{"formula": "K4Mg2PbSn", "sg": "Amm2", "xc": "r²SCAN", "mean Bader charge (K) [e]": 0.72, "mean Bader charge (Mg) [e]": 1.02, "mean Bader charge (Pb) [e]": -2.42, "mean Bader charge (Sn) [e]": -2.50}
{"formula": "YbThSi2O7", "sg": "C2", "xc": "r²SCAN", "mean Bader charge (Yb) [e]": 1.73, "mean Bader charge (Th) [e]": 2.80, "mean Bader charge (Si) [e]": 3.33, "mean Bader charge (O) [e]": -1.60}
{"formula": "Co4Ni15Ga", "sg": "P4/mmm", "xc": "r²SCAN", "mean Bader charge (Co) [e]": 0.23, "mean Bader charge (Ni) [e]": -0.09, "mean Bader charge (Ga) [e]": 0.43}
{"formula": "σ-Ni2P2O7", "sg": "P21/c", "xc": "r2SCAN+U", "mean Bader charge (Ni) [e]": 1.44, "mean Bader charge (P) [e]": 3.91, "mean Bader charge (O) [e]": -1.53}
{"formula": "Y2Mg15Zn2", "sg": "R-3m", "xc": "r²SCAN", "mean Bader charge (Y) [e]": 1.36, "mean Bader charge (Mg) [e]": 0.97, "mean Bader charge (Zn) [e]": -1.43}
{"formula": "Cu6InAl6", "sg": "Immm", "xc": "r²SCAN", "mean Bader charge (Cu) [e]": -1.04, "mean Bader charge (In) [e]": 0.19, "mean Bader charge (Al) [e]": 1.01}
{"formula": "AcSnF7", "sg": "P21", "xc": "r²SCAN", "mean Bader charge (Ac) [e]": 2.55, "mean Bader charge (Sn) [e]": 2.87, "mean Bader charge (F) [e]": -0.77}
{"formula": "LaFeCoSi2", "sg": "I-4m2", "xc": "r²SCAN", "mean Bader charge (La) [e]": 1.51, "mean Bader charge (Fe) [e]": -0.30, "mean Bader charge (Co) [e]": -0.49, "mean Bader charge (Si) [e]": -0.36}
{"formula": "FrPtIO6", "sg": "P312", "xc": "r²SCAN", "mean Bader charge (Fr) [e]": 0.95, "mean Bader charge (Pt) [e]": 1.66, "mean Bader charge (I) [e]": 3.44, "mean Bader charge (O) [e]": -1.01}
{"formula": "La2Au3Ga4Al", "sg": "P-4m2", "xc": "r²SCAN", "mean Bader charge (La) [e]": 1.60, "mean Bader charge (Au) [e]": -1.31, "mean Bader charge (Ga) [e]": -0.06, "mean Bader charge (Al) [e]": 0.97}
{"formula": "N4I", "sg": "Pna21", "xc": "r2SCAN+rVV10", "mean Bader charge (N) [e]": -0.01, "mean Bader charge (I) [e]": 0.04}
{"formula": "ScRuPdZn", "sg": "Pmmm", "xc": "r²SCAN", "mean Bader charge (Sc) [e]": 1.55, "mean Bader charge (Ru) [e]": -0.87, "mean Bader charge (Pd) [e]": -0.86, "mean Bader charge (Zn) [e]": 0.18}
{"formula": "La8Ag", "sg": "I4/mmm", "xc": "r²SCAN", "mean Bader charge (La) [e]": 0.17, "mean Bader charge (Ag) [e]": -1.35}
{"formula": "Cs3Au2Br", "sg": "P4/mmm", "xc": "r²SCAN", "mean Bader charge (Cs) [e]": 0.79, "mean Bader charge (Au) [e]": -0.77, "mean Bader charge (Br) [e]": -0.83}
{"formula": "LiScUSe4", "sg": "Imma", "xc": "r2SCAN+rVV10", "mean Bader charge (Li) [e]": 0.89, "mean Bader charge (Sc) [e]": 1.81, "mean Bader charge (U) [e]": 2.00, "mean Bader charge (Se) [e]": -1.17}
{"formula": "Tb3Ir2Ge3", "sg": "Cmcm", "xc": "r²SCAN", "mean Bader charge (Tb) [e]": 1.58, "mean Bader charge (Ir) [e]": -1.51, "mean Bader charge (Ge) [e]": -0.58}